Ag3F2Se (P2_1/c)
functional: DFT-HSE06
calculated electronic band gap: 1.04 eV

MnP-type PdGe (Pnma)
functional: DFT-PBEsol
calculated electronic band gap: 0.00 eV

Bi2O7Si2 (C2/m)
functional: r²SCANh
calculated electronic band gap: 3.43 eV

Cd2O7P2 (C2/c)
functional: DD-r²SCANH with spin-orbit coupling
calculated electronic band gap: 6.81 eV

quaternary Heusler CoMnNiSn
functional: r²SCAN+rVV10
calculated electronic band gap: 0.00 eV

CaLu2O4 (Pnma)
functional: DD-r²SCANH with spin-orbit coupling
calculated electronic band gap: 6.44 eV

La8O48PSb7Ti8 (P312)
functional: DFT-HSE06
calculated electronic band gap: 4.57 eV

Mg5SeS4 (I4/mmm)
functional: DFT-HSE06
calculated electronic band gap: 3.54 eV

MgSnO3 (R32)
functional: DD-r²SCANH with spin-orbit coupling
calculated electronic band gap: 5.42 eV
measured: MgSnO3 (phase not stated): optical gap 3.38 eV (film, direct allowed, spray-deposited from 1:1 Mg:Sn solution, annealed at 500 C, Tauc plot)

In12O28RhV3 (P1)
functional: r²SCANh
calculated electronic band gap: 1.40 eV

Be2Lu2O7Si (P-42_1m)
functional: DFT-HSE06
calculated electronic band gap: 6.81 eV

PdSnZr (F-43m)
functional: DD-RSH-CAM with spin-orbit coupling
calculated electronic band gap: 0.48 eV

TeZn (P6_3mc)
functional: DFT-HSE06
calculated electronic band gap: 2.34 eV
measured: TeZn (F-43m): band gap 2.3 eV (bulk)

RuSi2 (Cmce)
functional: DD-r²SCANH with spin-orbit coupling
calculated electronic band gap: 1.03 eV

BiO9Ta3 (P2_1/m)
functional: DD-RSH-CAM with spin-orbit coupling
calculated electronic band gap: 4.79 eV

Br6Ca2Sn (R-3m)
functional: DFT-HSE06
calculated electronic band gap: 3.03 eV

AlGeSe3 (R-3)
functional: DFT-HSE06
calculated electronic band gap: 2.15 eV

CsPrHgSe3 (Cmcm)
functional: HSE06+D3
remark: 4f levels left out
calculated electronic band gap: 2.29 eV

Cd3Hg8MnTe12 (P1)
functional: r²SCAN+rVV10
calculated electronic band gap: 0.20 eV

HfLu11O28Sb3Si (C2/m)
functional: HSEsol
calculated electronic band gap: 4.81 eV

BCaN2Na (I-4m2)
functional: DFT-HSE06
calculated electronic band gap: 3.00 eV

La2MgNiO6 (C2/m)
functional: r²SCAN+U
calculated electronic band gap: 1.63 eV

spinel In2MgS4
functional: DFT-HSE06
calculated electronic band gap: 2.75 eV

Ga2O6Sr3 (P1)
functional: DFT-HSE06
calculated electronic band gap: 4.52 eV